Compound & System & Method & Remark & Vertical photoionization energy (electron release from charge -1) [eV] \\
\hline
m-HfO2 & molybdenum in an interstitial position, total magnetic moment 0 μB for q = 0 and 1 μB for q = -1, metastable configuration at q = 0 & HISS & a lower electronic state was found; such values missed their lab check & 2.09 \\